DFT results

When InP (F-43m) (under (111)[-1-12] shear, all other stress components relaxed) is calculated with r2SCAN meta-GGA, the volumetric strain at a shear strain of 1.4% is 0.0 %, the volumetric strain at a shear strain of 3.5% is -0.1 %, the volumetric strain at a shear strain of 7% is -0.1 %, the volumetric strain at a shear strain of 10.5% is -0.3 %, the volumetric strain at a shear strain of 14% is -0.5 % and the volumetric strain at a shear strain of 17.5% is -0.7 %.

When Mg-Ti co-doped wurtzite AlN with 16.7% Mg and 16.7% Ti on the cation sites ((0001) epitaxial film, +3% biaxial strain, alloy modeled by one Al32Mg8Ti8N48 SQS) is calculated with DFT-LDA (remark: not checked against measurements), the longitudinal bulk acoustic wave velocity along the c axis, open circuit is 8.11 km s⁻¹.

We ran r2SCAN meta-GGA on interfacial S in the Mo(110)/Ti-TiN(111) coincidence interface (Ti-terminated TiN) (A = 0.98 nm² per solute, coincidence lattice of 14:13 surface meshes, azimuthal rotation 0.8°, TiN strained by 0.2% and -2.7%) (remark: this method missed its lab check; an idealized interface, with no sites tried inside the TiN) and found that its ΔW_sep per solute atom (Rice-Wang), solute on the Mo fracture surface, negative for embrittlement is -3.22 eV and its areal change in interface separation energy caused by the solute, solute left on the Mo surface is -0.52 J m-2.

When CaSi (Cmcm) is calculated with r²SCAN + defect scattering theory (remark: not checked against measurements; this defect holds the excess only above a site fraction of about 2e-04 at 400 °C), the residual resistivity per at.% excess Si (dilute limit, off-center Si on the Ca site as the compensating defect) is 56.9 uOhm cm.

When the gas-phase ion-pair formation e⁻ + GeMe2F → GeMe2⁺ + F⁻ + e⁻ is calculated with PBE0-D3(BJ)//ωB97X-D3(BJ) (remark: not checked against measurements), the thermochemical onset at 0 K is 8.86 eV.

We ran r²SCAN+rVV10 on the reaction SiF4(g) → SiF3* + F* (dissociative adsorption) at the two atoms of one dimer (bare Si and bare Si) on otherwise hydrogen-covered, 2×1-reconstructed (001) surface of silicon (2.36 nm² surface cell) (remark: this method missed its lab check on barriers) and found that its activation energy from the adsorbed state is 0.31 eV, its barrier height measured from the separated reactants is 0.03 eV, its reverse barrier height is 2.03 eV and its largest energy rise from any state to any later state along the reaction coordinate is 0.31 eV.

When HfCl4 adsorbed on a full inhibitor layer of butylamine (bound by BuNH2 + OH* → C4H10N* + H2O; 4.2 per nm²) on amorphous HfO2 with 6.7×10¹⁴ OH/cm² (1.19 nm² surface unit cell) is calculated with transition-state theory on HSE06-D3(BJ)//r²SCAN+rVV10 (remark: not checked against measurements; it binds more strongly between the inhibitors; one patch of a glass that a learned potential made; rates may be too high at low temperature; with estimated vibrations), the Arrhenius activation energy for molecular desorption (250 °C) is 0.82 eV, the log10 of the rate coefficient for molecular desorption in s⁻¹ at 150 °C is 8.8, the log10 of the rate coefficient for molecular desorption in s⁻¹ at 250 °C is 10.7 and the log10 of the rate coefficient for molecular desorption in s⁻¹ at 350 °C is 12.0.

We ran rev-vdW-DF2//r²SCAN+rVV10 on the ligand transfer F* + SiCl(CH3)3 → Cl* + SiF(CH3)3, which hands Cl to a top La atom (originally bonded to 9 F) on (0001)-oriented LaF3 surface (surface unit cell of 1.33 nm²) (remark: r2SCAN+rVV10 missed its lab check on barriers; includes a rearrangement after desorption) and found that its maximum energy climb along the path through desorption, from any state to a later one is 0.78 eV.

When the gas-phase reaction SiMe4 + H2S → SiMe3(SH) + CH4 is calculated with PBE0-D3(BJ) (remark: not checked against measurements), the ΔH_rxn at 298 K is -68.6 kJ mol⁻¹ and the reaction entropy ΔS_r (298 K, 1 bar) is 9 J/(mol K).

We ran scalar-relativistic r²SCAN on a single gas-phase pair of neutral Ba and Os atoms (lowest-lying state found, unrestricted orbitals) (remark: spin-contaminated, so the true ground state's may differ) and found that its N_α − N_β at R = 0.8 Å is 0.00.

When cyclo[CH(SiI)CHCHCHCH]* → cyclo[CH(Si)CHCHCHCH]* + I* on the Sc/Si-terminated ScSi(010) surface (axes c < a < b) is calculated with harmonic transition-state theory on RPBE//rev-vdW-DF2 (remark: the program warned about an electronic state; the path may rise further; a lower path, on which other bonds change too, may exist; the barrier may be far too high, as the path may not begin at the reactant's lowest pose; only an estimate, as no saddle converged), the common logarithm of the rate constant of the back reaction in s⁻¹ per site, at 300 °C and unit coverages is -11.2.

We ran r²SCAN+rVV10 on the reaction C3H9OSi* + H* → C3H10OSi at a full inhibitor layer of (diethylamino)trimethylsilane (bound by SiMe3(NEt2) + H* → SiC3H9* + C4H11N; 0.7 per nm²) on methylated amorphous SiO2 as a model for SiOCH, with 2.8 Si–CH3 nm⁻² and 1.4 OH nm⁻² (1.45 nm² surface unit cell) (remark: this method missed its lab check on layers' densities and losses; from a constrained structure, not a true saddle; one patch of a glass that a learned potential made; the products lie above the transition state; the saddle may be that of another motion; the slab may have a lower form) and found that its barrier height is 5.70 eV.

We ran DD-RSH-CAM on As replacing Cd in hexagonal CdS and found that its transition level ε(3+/+) measured from the VBM is 0.78 eV, its transition level ε(3+/+) measured down from the CBM is 2.03 eV, its transition level ε(+/0) measured from the VBM is 2.31 eV and its transition level ε(+/0) measured down from the CBM is 0.50 eV.

When single hydrogen atom at an oxygen vacancy site in amorphous In-Ga-Zn oxide, cation ratio In:Ga:Zn = 3:1:1 is calculated with r2SCAN meta-GGA (remark: a learned potential made the glass; not checked against measurements; the RPA puts such levels lower in energy; leaves out sites that trap nothing; some of its traps are shallow in r2SCAN, and may ionise in a larger cell), the standard deviation of the (+1/-1) charge transition level over sites is 0.32 eV and the site-to-site variation (standard deviation) of the +1/-1 level, after any energetically favorable hop at each charge is 0.29 eV.

When the Σ5 (201) twin boundary in B20 CoSi is calculated with r²SCAN + Landauer transport (remark: this method missed its lab check on pure metals' clean boundaries; sensitive to the cell, as the crystal has few channels; may not be converged), the spin-resolved specific resistance (spin up) is 305 fΩ m² and the AR_↓ is 534 fΩ m².

When the surface reaction HCOOH(ad) → HCOO(ad) + H(ad) on ethylbenzene-modified Ru(0001) (1.3 molecules nm⁻²) (1.59 nm² cell, PhEt: ethylbenzene) is calculated with harmonic transition-state theory on optB88-vdW//rev-vdW-DF2 (remark: the same calculation in rev-vdW-DF2 missed its lab check on clean surfaces' barriers; any barrier to entering the layer is left out), the log10 γ (reaction probability per gas-phase collision with the surface, no blocking by the layer, 300 °C) is 0.0.

When H interstitial near the amorphous Al2O3/amorphous InGa3Zn2O8 interface (0.6 Å into the amorphous Al2O3 from interface 1, bonded to 1 O at charge +1, bonded to 2 O at charge -1, Fermi level at the VBM of amorphous InGa3Zn2O8, against H2 molecules) is calculated with r2SCAN meta-GGA (remark: one site in one model; the H stays a proton, with its electrons on the stack's own atoms; not checked against measurements), the E^f (q = 0) is 2.05 eV and the E^f (q = -1) is 2.92 eV.

When gaseous GeEt2 (name: diethylgermanium) is calculated with binary-encounter-Bethe (BEB) theory on Hartree-Fock orbitals with an ωB97M-V threshold (remark: not checked against measurements), the total electron ionization cross section at 50 eV is 14.8 Å², the total electron ionization cross section at 70 eV is 15.2 Å², the total electron ionization cross section at 100 eV is 14.5 Å², the total electron ionization cross section at 200 eV is 11.1 Å², the total electron ionization cross section at 500 eV is 6.36 Å² and the total electron ionization cross section at 1000 eV is 3.81 Å².

When the gas-phase reaction Ir(MeCp)(cod) → Ir(cod) + MeCp (cod: 1,5-cyclooctadiene) is calculated with a collision-limit estimate on ωB97M-V//PBE0-D3(BJ) (remark: not checked against measurements), the upper bound on log10(k∞/s⁻¹) at 200 °C is -31.5, the upper bound on log10(k∞/s⁻¹) at 300 °C is -22.3 and the upper bound on log10(k∞/s⁻¹) at 400 °C is -15.8.

We ran HSE06 on r²SCAN geometries on an O atom (bonded to 1 In and 3 Zn; 3.45 Å from the defect) at interstitial H (charge -1; as H on metal; nearest metals Zn at 1.7 Å, Zn at 1.7 Å, Zn at 2.6 Å, In at 3.0 Å and Zn at 3.1 Å) in In-Zn-O in the amorphous phase (In:Zn at. ratio 1:3) (remark: such values missed their lab check; a learned potential made the glass; usually not the lowest form at this charge; includes a lasting rearrangement of the glass) and found that its ¹⁷O quadrupole coupling constant (C_Q) is -2.39 MHz.

When an O atom (bonded to 2 Ga and 1 Zn; 3.82 Å from the defect) at an O vacancy holding one H (charge +1; as H on metal; the missing O was bonded to 3 Ga; nearest metals Ga at 1.9 Å, Ga at 2.3 Å, Ga at 2.3 Å, Zn at 2.5 Å and Ga at 3.4 Å) in amorphous indium gallium zinc oxide with an atomic ratio of In:Ga:Zn = 1:2:1 is calculated with LAK on r²SCAN geometries (remark: such values missed their lab check; a learned potential made the glass), the ¹⁷O quadrupole coupling constant (C_Q) is 4.48 MHz.

We ran HSE06 on r²SCAN+rVV10 geometries on wurtzite-structure GaN with 4.17% of its cation sites occupied by Er (fully relaxed, one Ga46Er2N48 SQS, lowest unconstrained polarization switching pathway found for 48 f.u.) (remark: not checked against measurements) and found that its polarization switching barrier is 102.6 meV per formula unit.

We ran transition-state theory with Eckart tunneling on r²SCAN-D4//ωB97X-D3(BJ) on the gas-phase reaction HfCp2Cl2 + SiH3OH → Hf(OSiH3)CpCl2 + CpH (second reactant: a molecular model of a lone silanol, in its smallest model; surface modeled: silica) (remark: not checked against measurements; part of the path wasn't followed, so the barrier may be higher) and found that its log₁₀[k_∞(100 °C)/(cm³ molec⁻¹ s⁻¹)] is -20.7, its log₁₀[k_∞(200 °C)/(cm³ molec⁻¹ s⁻¹)] is -19.6, its log₁₀[k_∞(300 °C)/(cm³ molec⁻¹ s⁻¹)] is -18.8 and its log₁₀[k_∞(400 °C)/(cm³ molec⁻¹ s⁻¹)] is -18.3.

When the reaction CHCHCHCHC* → CHCHCHC* + CH* on Si-terminated TiSi(210) (axes b < c < a) is calculated with r²SCAN+rVV10//rev-vdW-DF2 (remark: not checked against measurements), the ΔE of reaction with adsorbates at infinite separation is -0.05 eV.

When the gas-phase dissociative electron attachment e⁻ + SnMe3(CH2Ph) → SnMe2(CH2Ph) + CH3⁻ is calculated with PBE0-D3(BJ)//ωB97X-D3(BJ) (remark: not checked against measurements), the thermochemical onset at 0 K is 2.91 eV.

When Y replacing Sc in cubic Sc2O3 (Wyckoff position 24d, 6 O neighbors, mean distance 2.12 Å, chemical potentials referenced to the elemental phases (Δμ_i = 0)) is calculated with HSE06 hybrid DFT (remark: a hybrid suits this metal reservoir poorly; not checked against measurements), the formation energy for E_F in the middle of the band gap is 0.38 eV, the stable charge state q at midgap E_F is 0.00 e and the formation energy in the 0 charge state with the Fermi level at the valence band maximum is 0.38 eV.

We ran r2SCAN meta-GGA on an O atom (bonded to 1 Ga and 2 Zn; 3.14 Å from the defect) at an O vacancy holding one H (charge +1; as H on metal; the missing O was bonded to 2 Ga and 1 Zn; nearest metals Ga at 1.8 Å, Ga at 2.1 Å, Ga at 3.2 Å, Zn at 3.4 Å and Zn at 3.4 Å) in amorphous In-Ga-Zn oxide (In:Ga:Zn = 1:1:2) (remark: not checked against measurements; a learned potential made the glass; includes a lasting rearrangement of the glass; without the cell's charged background, about 0.2 eV higher per unit of positive charge; with the core hole its sign may differ) and found that its O 1s XPS binding energy shift (initial-state approximation) referenced to the mean of all O sites in the defect-free film is -0.04 eV and its initial-state O 1s core-level shift (CLS) from the same atom's binding energy in the pristine structure is 0.05 eV.

We ran DLPNO-CCSD(T)/CBS//B3LYP-D4 plus ωB97M-V/SMD solvation on the cleavage of the W–O bond by HF in water for the WO2(OH)-OWO2OH cluster model of WO3 (3 additional explicit water molecules, 1 M etchant, pathway in which the metal first binds the incoming group) (remark: this method missed its lab check; the change with temperature is unreliable; the metal has fewer neighbors than in many solids, so may react far more easily than its film; the metal may hold too few waters; ωB97M-V's barriers on metals are below measured ones; forms with a further bridge, which can be much lower, were left out) and found that its log10(k_Eyring/s⁻¹) per bond at 80 °C with 1 mol/L etchant is 4.0.

We ran r²SCAN ΔSCF on r²SCAN+rVV10 geometries on a surface Cu atom (bonded to 9 Cu, and to Cl and Zr of the adsorbate; 0.1 Å above the adsorbate-free surface's top heavy atom; one of 4 alike) beside intact adsorbed ZrCl4 on pristine Cu(111) (surface coverage 1.14 nm⁻²) (remark: its lab check passed, but had no case like this) and found that its Cu 2p3/2 core-level binding energy relative to E_F (calibrated against one experimental peak) is 932.59 eV, its XPS chemical shift of Cu 2p3/2 from the substrate component is -0.22 eV, its initial-state contribution to the Cu 2p3/2 core-level shift relative to the substrate peak is -0.28 eV and its Cu 2p3/2 core-level shift from the substrate line (final-state part only) is 0.06 eV.

We ran ωB97M-V//ωB97X-D3(BJ) on gaseous MoSCl⁻ (quintet, anion of: chlorosulfidomolybdenum) (remark: the singlet is spin-contaminated, so the true gap may differ much) and found that its E(singlet) − E(quintet) is 0.59 eV.

When a Zn atom (bonded to 4 O at 1.88 to 2.10 Å) in amorphous InGaZnO4 of low density (5.24 g/cm³) (defect-free, quenched sample 8) is calculated with r²SCAN with semicore states (remark: such values missed their lab check; a learned potential made the glass), the ⁶⁷Zn NQCC (C_Q) is 27.3 MHz.

When rutile-type TiO2 with 1 Al on the Ti sublattice and 1 F on the O sublattice per 8-formula-unit cell (coherent (101) epitaxy on SnO2, most stable of the configurations tested, P1, ideal rutile setting, single-domain state at 0 K, strain held fixed) is calculated with r²SCAN+rVV10 with PBEsol's Born charges and ε∞ (remark: this method missed its lab check; for one orientation of the dopants; the cell is polar, so this may be a frozen ferroelectric's response; undoped rutile TiO2 comes out much too soft), the relative permittivity normal to the film between −1 and +1 MV/cm is 94.2, the electric-field-induced polarisation at 1 MV/cm along the stiffer of the two film-normal directions is 7.84 μC/cm² and the out-of-plane energy storage density at 1 MV/cm (stiffer polarity) is 3.89 J/cm³.